Computed values

When RbK₄AgO₂Te in P4/mmm is calculated with r2SCAN, the calculated band gap is 1.80 eV.

We ran DD-r2SCANH on MgPb₂Br₅Cl in Cm and found that its calculated band gap is 4.82 eV.

When MoTiSiGe₃ in C2 is calculated with SCAN, the calculated band gap is 0.00 eV.

We ran HSE06 on CaAuGe in P-6m2 (on the lattice of BaAuGe) and found that its calculated band gap is 0.00 eV.